{"compound": "the gas-phase dissociative ionization e⁻ + Si(OH)2(OMe)2 → Si(OH)(OMe)2 + OH⁺ + 2 e⁻", "method": "CCSD(T)//ωB97X-D3(BJ)", "remark": "not checked against measurements", "thermochemical threshold energy at 0 K [eV]": 18.86}
{"compound": "ionizing electron–molecule collision e + Al(NH₃) → NH₃ + Al⁺ + 2e in the gas phase", "method": "B2GP-PLYP-D3(BJ)//ωB97X-D3(BJ)", "remark": "not checked against measurements; a structure keeps a stray imaginary mode", "thermochemical threshold energy at 0 K [eV]": 6.35}